Simulation summary

hybrid DFT (HSE06) run on alpha-quartz silicon(IV) oxide in P3221, no. 154, iridium at the silicon position, charge +2, spin 1/2, about C2 symmetry, nucleus: O with 2 Si at 1.59 to 1.64 Å, 3.36 Å from the atom with the most spin, mean of 2 alike finished: Fermi contact hyperfine coupling a_iso of ¹⁷O = -0.39 MHz, axial component of the ¹⁷O hyperfine tensor, (A∥ − A_iso)/2 = -1.39 MHz, e²qQ/h for ¹⁷O = -5.23 MHz, asymmetry parameter η = 0.18, spin density integrated over the atom's Voronoi cell = 0.006 electrons, Np↑ − Np↓ in the atom's PAW sphere = 0.005 electrons
hybrid DFT (HSE06) run on monoclinic hafnium(IV) oxide, tungsten at the hafnium position, charge +1, spin 1/2, about C1 symmetry, nucleus: O with 1 W at 2.08 Å and 3 Hf at 2.19 to 2.31 Å, 2.08 Å from the atom with the most spin, mean of 2 alike finished: Fermi contact hyperfine coupling a_iso of ¹⁷O = 0.25 MHz, axial component of the ¹⁷O hyperfine tensor, (A∥ − A_iso)/2 = -5.77 MHz, e²qQ/h for ¹⁷O = -2.80 MHz, asymmetry parameter η = 0.33, spin density integrated over the atom's Voronoi cell = 0.038 electrons, Np↑ − Np↓ in the atom's PAW sphere = 0.013 electrons